First-principles data

O6SbSn2V [No. 38] by rev-vdW-DF2 (remark: doubtful) => direction-averaged hole mass mh (harmonic mean) 1.502 mₑ
ordered CoNiAs1.5P0.5 [No. 25], under an applied pressure of 20 GPa by PBE => mean density of states in a window of roughly ±0.2 eV centred on EF 0.543 states/eV per atom
IS4Sb2Sc [No. 123] by r2SCAN => unit-cell parameter a 4.644 Å, cell length c 11.74 Å, density 3.564 g cm⁻³, average nearest-neighbor distance 2.698 Å
ordered Hf1.5Zr0.5TaN3 [No. 5] by PET-OMAD-S (machine-learned potential) => volume per atom 11.1 Å^3/atom
ordered MoS0.25Se1.75 [No. 6], under uniaxial strain of +2% in the [100] direction by rVV10 => direction-averaged hole mass mh (harmonic mean) 0.909 mₑ, E(ε) − E(0) 3.833 meV per atom, σ (uniaxial, tension positive) 2.890 GPa
O6SnSr2Ti [No. 123] by PBEsol => formation energy per atom -2.76 eV/atom
Cl2Li5N [No. 166], under an applied pressure of 6 GPa by PBEsol => change in cell volume -11.14 %
TlAsGe2N4 [I-4], at 8 GPa by LDA => mean density of states in a window of roughly ±0.2 eV centred on EF 0.497 states/eV per atom
rhombohedral Sb by PBE => shear modulus (VRH average) 23.62 GPa, E_VRH 57.70 GPa, single-crystal elastic constant C11 88.81 GPa, single-crystal elastic constant C12 23.80 GPa, single-crystal elastic constant C13 19.99 GPa, single-crystal elastic constant C33 36.09 GPa; vs experiment: shear modulus = 19.6 GPa (A7), Young's modulus = 77.9 GPa (298 K), C11 = 101.3 GPa (single crystal, 295 K), C12 = 34.5 GPa (single crystal, 295 K), C13 = 27.6 GPa (α-As type), C33 = 45 GPa (single crystal, 295 K)
MnCo3PbGa3 [R3] by MACE-MPA-0 (machine-learned potential) (remark: doubtful: it relaxed to a cell whose proportions differ from the given one's by over 8%) => volume per atom 14.6 Å^3/atom
C5Mo2TaW2 [No. 156], P3m1 ordering, 7% unlike pairs by r2SCAN (remark: doubtful: it includes the strain energy of another functional's geometry) => relative energy vs. the P3m1 ordering with 20% heteroatomic pairs -0.599 meV per atom
MgN2Sn [No. 156] by LDA => volume per atom 13.7 Å^3/atom